| Crystal | Space group | Case | Method | Remark | Result | observed |
|---|---|---|---|---|---|---|
| dissociation step *CH2C(O)CHC(C)O → *CH2C(O)CHCO + *C on the (0001) facet of Ru | - | - | rev-vdW-DF2 | - | length of the breaking C-C bond at the TS 1.93 Å; magnitude of the imaginary vibrational wavenumber at the saddle point, slab kept rigid 284 cm^-1; q_Bader(ads) at the TS -1.26 e; change in forward activation energy on including zero-point energy -0.08 eV | - |
| amorphous HfO2 with a surface F density of 6.7 nm⁻² | - | reaction aniline → NHPh* + H* (by N-H scission), in-plane cell area 1.19 nm² | HSE06-D3(BJ)//r²SCAN+rVV10 | r2SCAN+rVV10 missed its lab check on barriers; includes a rearrangement of the surface; one patch of a glass that a learned potential made; the slab has a lower form | activation energy from the adsorbed state 1.31 eV | - |
| reaction MoF5(g) + 13/8 Si2H6(g) → MoSi2(s) + 5/4 SiF4(g) + 39/8 H2(g), per MoF5 consumed | - | - | r²SCAN+rVV10//rev-vdW-DF2 | this method missed its lab check, putting depositions too far uphill | ΔEel for the reaction -8.11 eV; Gibbs reaction energy at 200 °C, all gases at 1 bar each -9.55 eV; Gibbs reaction energy at 300 °C, all gases at 1 bar each -9.82 eV; Gibbs reaction energy at 400 °C, all gases at 1 bar each -10.09 eV | - |
| gas-phase reaction AlCl3 → AlCl2 + Cl | - | - | r²SCAN-D4//PBE0-D3(BJ) | not checked against measurements | BDE at 298 K 473.1 kJ/mol | - |
| uncovered (110) face of molybdenum | - | C atom (in C5H13O2Si; bonded to 3 H and C) of reacted Si(nPr)(OMe)3 (split into C5H13O2Si (on Mo) and CH3O (on Mo)), θ = 0.65 nm⁻² | RPBE ΔSCF on r²SCAN+rVV10 geometries | not checked against measurements; other products may be lower | core-level C 1s binding-energy shift (relative to C bonded to 3 H and C in gaseous Si(nPr)(OMe)3, after adding the adsorbate-free surface's work function) -1.03 eV | - |
| H-covered Si(110) | - | reaction SiHSiH3(g) + H* → SiH2(SiH3)* (insertion in a surface bond) at a surface Si atom, 1.25 nm² cell | HSE06-D3(BJ)//r²SCAN+rVV10 | not checked against measurements; a structure isn't fully relaxed | energy of the product relative to the separated reactants -3.04 eV | - |
| TaSi2 (10-12) | No. 181 | outer planes as cut: Si/TaSi/Ta/TaSi at depths of 0.0/0.4/0.8/1.3 Å | optB88-vdW//rev-vdW-DF2 | not checked against measurements | vacuum work function 4.5 eV | TaSi2 (P6222): work function = 4.71 eV (298 K) |
| the reaction CCHCHCC* → CHCHC* + C2* on Al/Sc-terminated Al3Sc(111) | - | - | harmonic transition-state theory on r²SCAN+rVV10//rev-vdW-DF2 | the same calculation in rev-vdW-DF2 missed its lab check on barriers; the surface itself rearranges | log10 of the forward rate constant in s⁻¹ at 200 °C 1.6; log10 of the forward rate constant in s⁻¹ at 300 °C 3.5; log10 of the forward rate constant in s⁻¹ at 400 °C 4.7; log10 of the backward rate constant in site⁻¹ s⁻¹ at 300 °C and unit coverages 2.1 | - |